At the B3LYP-D4/C-PCM with 12 explicit outer waters level, the aqueous species Cr(C4H4O6)(H2O)4⁺ (octahedral, quartet, ligand bound by 1 alcohol O and 1 carboxyl O, protonated at alcohol O and carboxyl O; ligand, in any protonation state: L-tartrate) shows a mean bond length from Cr to the ligand's alcohol O of 1.918 Å, a mean bond length from Cr to the ligand's carboxyl O of 1.961 Å, a mean bond length from Cr to water of 2.022 Å, a number of hydrogen bonds donated to the outer waters of 7 and a number of hydrogen bonds accepted from the outer waters of 4.